Simulation summary

With r2SCAN+rVV10, we obtain for the reaction Si-C + H2O → Si-OH + H-C of one molecule with one Si-C bond in hydrogenated amorphous silicon carbonitride (SiCN:H) with 21% H (modelled as Si46N32C26H28) (at one 1.9 Å bond picked as typical, with the attacked Si bonded to 2 N and 2 C, and the leaving C to 2 H and 2 Si at angles of 107°, 110° and 112° to the bond) (remark: the glass is a bond-switching model; other bonds change too; this glass's gap and easiest reactions may be those of defects) a ZPE correction to the energy of the unreacted molecule next to the bond (relative to the free gas and bare glass) of 0.12 eV. With r2SCAN+rVV10, we obtain for the reaction Si-F + HCl → Si-Cl + HF of one molecule with one Si-F bond in fluorosilicate glass (SiOF) with 7 atomic percent fluorine (model composition Si₃₆F₈O₆₈) (at one 1.58 Å bond picked for a low transition state, with the attacked Si bonded to F at 1.58, O at 1.60, O at 1.61 and O at 1.61 Å, and the leaving F to 1 Si) (remark: the glass is a bond-switching model) a ZPE correction to the energy of the unreacted molecule next to the bond (relative to the free gas and bare glass) of 0.05 eV, a zero-point energy correction to the transition-state energy relative to the free gas and the empty glass of 0.00 eV and a vibrational zero-point term in the reaction energy (starting from the free molecule and the gas-free glass, ending with the by-product as free gas) of 0.04 eV. Calculations on the reaction Si-H + CH3OH → Si-OCH3 + H2 of one molecule with one Si-H bond in hydrogenated amorphous silicon carbonitride (SiCN:H) with 39% H (modelled as Si36N22C28H54) (at one 1.49 Å bond picked as typical, with the attacked Si bonded to 1 H, 2 N and 1 C, and the leaving H to 1 Si) with r2SCAN+rVV10 (remark: the glass is a bond-switching model) yield a ZPE correction to the energy of the unreacted molecule next to the bond (relative to the free gas and bare glass) of 0.06 eV, a zero-point energy correction to the transition-state energy relative to the free gas and the empty glass of -0.08 eV and a vibrational zero-point term in the reaction energy (starting from the free molecule and the gas-free glass, ending with the by-product as free gas) of -0.18 eV. With r2SCAN+rVV10, we obtain for the reaction Si-N + H2 → Si-H + H-N of one molecule with one Si-N bond in amorphous Si₄₄N₆₂H₂₆ (a model of SiN:H at 20 at.% H concentration) (at one 1.88 Å bond picked for a low transition state, with the attacked Si bonded to 4 N, and the leaving N to 3 Si at angles of 119° and 129° to the bond) (remark: the glass is a bond-switching model; counted from a lower form of the glass) a ZPE correction to the energy of the unreacted molecule next to the bond (relative to the free gas and bare glass) of 0.12 eV, a zero-point energy correction to the transition-state energy relative to the free gas and the empty glass of 0.17 eV and a reaction-energy zero-point correction ΔZPE (free gas and pristine glass as reference) of 0.31 eV.